| Crystal | Symmetry | Case | Method | Mean density of states in a window of roughly ±0.2 eV centred on EF [states/eV per atom] |
|---|---|---|---|---|
| orthorhombic Ti5Ga | Cmmm | - | LDA | 1.318 |
| IrNiCuAl2 | P3m1 | at 3 GPa | HSE06 | 0.332 |